First-principles data

With PBEsol, we obtain for tetragonal CaTiIr (space group P4/nmm, tetragonal) a volume per atom of 21.5 Å³ per atom.